First-principles data

When PdCuRb₂Cl₅ (space group P4/mmm) is calculated with HSE06 hybrid DFT, the computed lowest direct bandgap is 2.34 eV, the volumetric mass density is 3.50 g/cm3 and the formation energy ΔE_cp relative to the most competing phases is 31 meV atom⁻¹.
We ran r²SCAN, averaged at 300 K on TiTl₂O₃ (space group Cmcm) and found that its average hole effective mass is 1.28 m_e.